Simulation summary

compound & symmetry & functional & remark & energy of mixing from Al2AsSb and Al2PSb in the P-4m2 structure [meV/atom] \\
\hline
Al$_4$AsPSb$_2$ & P$\bar{4}$2m, No. 111 & DFT-HSE06 & doubtful: it includes the strain energy of another functional's geometry & 1.122 \\